Compound	System	Theory	Remark	Core-level In 3d binding-energy shift (relative to its element's mean in the defect-free film) [eV]
amorphous InGaZnO4 (cooled at 270 K/ps)	In atom (neighbours O at 2.02, 2.03, 2.04 and 2.06 Å; nearest metal In at 3.14 Å; 2.27 Å from the defect) at an O vacancy (charge +2; the missing O was bonded to 2 In, 1 Ga and 1 Zn; nearest metals In at 2.3 Å, Zn at 2.5 Å, In at 3.0 Å, Ga at 3.3 Å and Ga at 3.4 Å)	HSE06 ΔSCF on r2SCAN geometries	not checked against measurements; a learned potential made the glass; includes a lasting rearrangement of the glass; without the cell's charged background, about 0.2 eV higher per unit of positive charge	0.71